| crystal | space group | functional | states at the Fermi level [per eV per atom] |
|---|---|---|---|
| InHf4S8 | R-3m, #166 | r2SCAN+rVV10 | 0.31 |
| Cs3Cu2SnBr9 | P-3m1, #164 | r2SCAN+rVV10 | 0.27 |
| Hf4IrCu | P4/mmm | DFT-r2SCAN | 0.47 |
| La3Al4Sn2 | C2/m | DFT-r2SCAN | 0.34 |
| Mg2AgAu5 | I4/mmm, #139 | DFT-r2SCAN | 0.28 |
| Y8SeS3 | R-3m, #166 | r2SCAN+rVV10 | 0.56 |
| MgTi2Pd3 | P4/mmm | DFT-r2SCAN | 0.71 |
| SrLaAu4 | Immm, #71 | DFT-r2SCAN | 0.64 |
| Zr2Rh3Cu | P-3m1, #164 | DFT-r2SCAN | 0.32 |
| V6AuSb | Pm-3, #200 | DFT-r2SCAN | 0.43 |
| Hf2MnGe2 | C2/m, #12 | DFT-r2SCAN | 0.33 |
| Ti3VC2 | Imma, #74 | DFT-r2SCAN | 0.49 |